Simulation summary

At the PBE+D3(BJ) level, dhcp Al (P6$_3$/mmc, hexagonal) (+3% (0001) biaxial strain) shows a frequency of the lowest Γ-point optical mode (negative values denote imaginary frequencies) of 96.29 cm⁻¹.

According to DFT (PBE), Al$_2$CuRu (P4/mmm, tetragonal) has a frequency of the lowest Γ-point optical mode (negative values denote imaginary frequencies) of 135.3 cm⁻¹.

At the r2SCAN+rVV10 level, MgRbBO$_3$ (P6$_3$/mmc, hexagonal) shows a frequency of the lowest Γ-point optical mode (negative values denote imaginary frequencies) of 94.20 cm⁻¹.

At the SevenNet-0 (machine-learned potential) level, ordered Nb$_{0.5}$Ta$_{0.5}$Co (P4/mmm, tetragonal) shows a frequency of the lowest Γ-point optical mode (negative values denote imaginary frequencies) of 11.40 cm⁻¹.

According to MACE-MPA-0 (machine-learned potential), RbLaSn2O6 (P4/mmm) has a frequency of the lowest Γ-point optical mode (negative values denote imaginary frequencies) of 35.77 cm⁻¹.

According to PET-OMat-S (machine-learned potential), Ga$_4$Au$_3$Ba (P4/mmm, tetragonal) has a frequency of the lowest Γ-point optical mode (negative values denote imaginary frequencies) of 43.92 cm⁻¹.

According to MACE-MPA-0 (machine-learned potential), Al8P7As (R3) has a frequency of the lowest Γ-point optical mode (negative values denote imaginary frequencies) of 106.6 cm⁻¹.

At the SevenNet-l3i5 (machine-learned potential) level, a two-dimensional structure of PbTe shows a frequency of the lowest Γ-point optical mode (negative values denote imaginary frequencies) of 28.78 cm⁻¹.

At the DFT (r2SCAN) level, cubic Laves phase Al$_2$La (Fd-3m, cubic) (at 1.5 GPa) shows a frequency of the lowest Γ-point optical mode (negative values denote imaginary frequencies) of 109.7 cm⁻¹.

At the PET-OMat-S (machine-learned potential) level, TiTa$_4$N$_5$ (P-6m2, hexagonal) shows a frequency of the lowest Γ-point optical mode (negative values denote imaginary frequencies) of 74.24 cm⁻¹.

At the DFT (r2SCAN) level, VNb$_3$C$_2$ (P3m1, trigonal) shows a frequency of the lowest Γ-point optical mode (negative values denote imaginary frequencies) of 84.52 cm⁻¹.

According to DFT (r2SCAN), InP (Pa-3, cubic) has a frequency of the lowest Γ-point optical mode (negative values denote imaginary frequencies) of 60.59 cm⁻¹.

According to DFT (PBE), ordered Mg$_{0.5}$Cd$_{0.5}$Se (R3m, rhombohedral) (-1% (10-10) biaxial strain) has a frequency of the lowest Γ-point optical mode (negative values denote imaginary frequencies) of 42.88 cm⁻¹.

At the MACE-MPA-0 (machine-learned potential) level, L12 Ag$_3$Mg (+1.5% equibiaxial strain in (001), other strain components zero) shows a frequency of the lowest Γ-point optical mode (negative values denote imaginary frequencies) of 83.99 cm⁻¹.

According to PET-OMat-S (machine-learned potential), ZrSe$_2$ (P2$_1$/c, monoclinic) has a frequency of the lowest Γ-point optical mode (negative values denote imaginary frequencies) of 37.60 cm⁻¹.

According to MACE-MPA-0 (machine-learned potential), cinnabar HgTe has a frequency of the lowest Γ-point optical mode (negative values denote imaginary frequencies) of 23.58 cm⁻¹.